Crystal & Functional & Remark & Result \\
\hline
Ga(010)/ε-TaN-structured TaN(11−20) interface & r2SCAN+rVV10 & - & W_sep 1.28 J m⁻²; work of adhesion (capped at twice the metal surface energy) 1.28 J m⁻²; Young's contact angle 91.8 degrees; interfacial separation 1.90 Å \\
P4/mmm MnGa(001)/R-3m Al4C3(0001) junction & r2SCAN+rVV10 & this method failed a lab check: work of separation & W_sep 2.06 J m⁻² \\
Fm-3m Al(100)/P41212 MgAs4(101) junction & r2SCAN+rVV10 & this method failed a lab check: work of separation & W_sep 0.948 J m⁻² \\
Fm-3m MgSe(100)/R-3m NaRhO2(10-14) junction & r2SCAN+rVV10 & - & W_sep 0.935 J m⁻²; shortest nearest-neighbour distance across the interface 2.03 Å; dipole-induced potential shift at the interface 0.362 eV \\
Pm-3m TbZn(100)/Fm-3m TiC(100) junction & r2SCAN+rVV10 & - & W_sep 2.65 J m⁻²; shortest nearest-neighbour distance across the interface 2.47 Å; contact potential -1.34 eV \\
Pnma Li3PO4(100)/I4/mmm Ca4Bi2O(001) junction & r2SCAN+rVV10 & - & W_sep 0.833 J m⁻²; shortest nearest-neighbour distance across the interface 2.41 Å; dipole-induced potential shift at the interface -1.28 eV \\
Fm-3m LuN(100)/P42/nmc ZrO2(001) junction & r2SCAN+rVV10 & - & W_sep 1.77 J m⁻²; shortest nearest-neighbour distance across the interface 2.14 Å; dipole-induced potential shift at the interface -1.76 eV \\
Amm2 La4O4Se3(010)/Fm-3m GeTe(100) junction, fit 2 & r2SCAN+rVV10 & - & W_sep 0.874 J m⁻²; shortest nearest-neighbour distance across the interface 2.52 Å; dipole-induced potential shift at the interface -1.49 eV \\
P-3m1 Mg3Nb6O11(11-20)/P21/m ZrSe3(001) junction & r2SCAN+rVV10 & - & W_sep 1.27 J m⁻²; shortest nearest-neighbour distance across the interface 2.52 Å; dipole-induced potential shift at the interface -1.05 eV \\
Pnma Sb2Se3(100) on I-42d CaGeN2(001) & r2SCAN+rVV10 & - & W_sep 0.754 J m⁻²; shortest nearest-neighbour distance across the interface 1.87 Å; dipole-induced potential shift at the interface 0.663 eV \\
I-42d CuAlSe2(101) on P63/mmc WSe2(0001) & r2SCAN+rVV10 & - & W_sep 0.231 J m⁻²; shortest nearest-neighbour distance across the interface 3.38 Å; dipole-induced potential shift at the interface -0.0331 eV \\
Pm-3n Nb3Au(100)/Fm-3m Cu(100) junction & r2SCAN+rVV10 & - & W_sep 3.83 J m⁻²; shortest nearest-neighbour distance across the interface 2.52 Å; contact potential 0.0761 eV \\
R-3m RbLaO2(10-14)/Fm-3m RbH(100) junction & r2SCAN+rVV10 & - & W_sep 0.247 J m⁻²; shortest nearest-neighbour distance across the interface 2.89 Å; dipole-induced potential shift at the interface 0.129 eV \\
P3121 Te(10-10)/P-4m2 AlInAs2(001) [zincblende (100)] junction & r2SCAN+rVV10 & - & W_sep 0.714 J m⁻²; shortest nearest-neighbour distance across the interface 2.66 Å; dipole-induced potential shift at the interface 0.205 eV \\
I4/mmm Mn3Ga(112)/P-3m1 Ti2O(01-11) junction & r2SCAN+rVV10 & - & W_sep 2.87 J m⁻²; shortest nearest-neighbour distance across the interface 2.51 Å; contact potential 1.08 eV \\
P63/mcm Ti5Si3(10-10)/Pm-3m HoMg(110) junction & r2SCAN+rVV10 & - & W_sep 2.83 J m⁻²; shortest nearest-neighbour distance across the interface 2.76 Å; contact potential -0.0789 eV \\
Ag(001)/Ta-ended Ta2N(10−11) interface & r2SCAN+rVV10 & - & W_sep 3.05 J m⁻²; work of adhesion (capped at twice the metal surface energy) 2.59 J m⁻²; Young's contact angle 0 degrees; interfacial separation 1.51 Å \\
R-3m Bi2Te3(0001)/Cmcm BaZnOS(001) junction & r2SCAN+rVV10 & - & W_sep 0.246 J m⁻²; shortest nearest-neighbour distance across the interface 3.36 Å; dipole-induced potential shift at the interface 0.305 eV \\
Fm-3m CaTe(100)/Pnma Sr2Ge(100) junction & r2SCAN+rVV10 & - & W_sep 0.483 J m⁻²; shortest nearest-neighbour distance across the interface 3.26 Å; dipole-induced potential shift at the interface 0.431 eV \\
F-43m ScPtSb(110)/Pnnm InS(010) junction, fit 2 & r2SCAN+rVV10 & - & W_sep 1.34 J m⁻²; shortest nearest-neighbour distance across the interface 2.50 Å; dipole-induced potential shift at the interface -1.45 eV \\
Cmme Pb2OClF(010)/Fm-3m PbS(100) junction & r2SCAN+rVV10 & - & W_sep 0.324 J m⁻²; shortest nearest-neighbour distance across the interface 2.91 Å; dipole-induced potential shift at the interface 0.0379 eV \\
P6/mmm NbB2(0001)/P-3m1 CaZn2P2(0001) junction & r2SCAN+rVV10 & this method failed a lab check: work of separation & W_sep 2.75 J m⁻² \\
P63/mmc PtSn(10-10) on C2/m Sc2Si2O7(010) & r2SCAN+rVV10 & this method failed a lab check: work of separation & W_sep 1.14 J m⁻² \\
Fm-3m Pt(100)/Fm-3m NdTe(100) junction & r2SCAN+rVV10 & - & W_sep 3.10 J m⁻²; shortest nearest-neighbour distance across the interface 2.60 Å; contact potential 2.74 eV \\
R-3m KLuS2(0001)/F-43m GaAs(111)B junction, fit 2 & r2SCAN+rVV10 & - & W_sep 0.655 J m⁻²; shortest nearest-neighbour distance across the interface 2.27 Å; dipole-induced potential shift at the interface -4.45 eV \\
I-42m Cu2CdSnTe4(101)/I-42d CuBS2(110) junction & r2SCAN+rVV10 & - & W_sep 0.349 J m⁻²; shortest nearest-neighbour distance across the interface 2.36 Å; dipole-induced potential shift at the interface -0.0706 eV \\
CuAu(101)/N-ended tungsten carbide-structured TaN(0001) interface & r2SCAN+rVV10 & - & W_sep 1.98 J m⁻²; work of adhesion (capped at twice the metal surface energy) 1.98 J m⁻²; Young's contact angle 66.1 degrees; interfacial separation 1.89 Å \\
P42/mnm MoO2(101)/P-3m1 CaMg2As2(0001) junction & r2SCAN+rVV10 & this method failed a lab check: work of separation & W_sep 1.38 J m⁻² \\
P63/m Nb3Se4(10-10)/P21212 Pd7Se4(100) junction & r2SCAN+rVV10 & - & W_sep 1.73 J m⁻²; shortest nearest-neighbour distance across the interface 2.49 Å; contact potential -1.01 eV \\
R-3m SmSI(0001)/F-43m GaAs(110) junction & r2SCAN+rVV10 & - & W_sep 0.199 J m⁻²; shortest nearest-neighbour distance across the interface 3.81 Å; dipole-induced potential shift at the interface -0.196 eV \\
Pca21 ZrO2(100)/F-43m BeS(110) junction & r2SCAN+rVV10 & - & W_sep 0.687 J m⁻²; shortest nearest-neighbour distance across the interface 1.61 Å; dipole-induced potential shift at the interface -0.617 eV \\
P63/mmc Ta2GaC(0001) on Fm-3m TiC(100) & r2SCAN+rVV10 & - & W_sep 4.43 J m⁻²; shortest nearest-neighbour distance across the interface 2.21 Å; contact potential 0.503 eV \\